DFT results

We ran LAK on r²SCAN geometries on an O atom (bonded to 1 In, 1 Ga and 1 Zn at 1.90 to 2.09 Å) in amorphous InGaZnO_x (In/Ga/Zn molar ratio 2/3/1) (defect-free, melt-quenched sample 6) (remark: such values missed their lab check; a learned potential made the glass) and found that its NQCC C_Q for ¹⁷O is 3.50 MHz.
We ran HSE06 on r²SCAN geometries on an O atom (bonded to 1 In and 3 Ga; 3.84 Å from the defect) at an O vacancy (charge +2; the missing O was bonded to 3 Ga; nearest metals Ga at 2.1 Å, Ga at 2.5 Å, Ga at 2.8 Å, Ga at 3.1 Å and Ga at 3.2 Å) in amorphous oxide of In and Ga in the atomic ratio 1:5 (remark: such values missed their lab check; a learned potential made the glass) and found that its NQCC C_Q for ¹⁷O is 1.68 MHz.